Computed values

1. monoclinic Hf2GeSiO8 (Pm): PBEsol crystal density 7.739 g/cm^3, ⟨dNN⟩ 1.900 Å, unit-cell parameter a 4.526 Å, cell length b 3.025 Å, lattice parameter c 9.180 Å, β (conventional cell) 90.49 °
2. TiSnSe4, 2D sheet, under an in-plane biaxial strain of +1.5%: r2SCAN (remark: doubtful) electronic DOS in a window of about ±0.2 eV centered on the Fermi energy 0.197 states/eV per atom
3. hexagonal TiSiC2 (P6_3mc): PBE unit-cell parameter a 3.193 Å, lattice parameter c 10.72 Å, crystal density 3.507 g/cm^3, ⟨dNN⟩ 1.940 Å, shortest Si–neighbor distance in the first coordination shell 1.912 Å, distance from silicon to the furthest atom in its first coordination sphere 1.931 Å
4. beta-indium(II) selenide: optB88-vdW Hill shear modulus 12.94 GPa, polycrystalline Young's modulus (Hill) 33.25 GPa, second-order elastic constant C11 59.60 GPa, second-order elastic constant C12 19.71 GPa, second-order elastic constant C13 12.35 GPa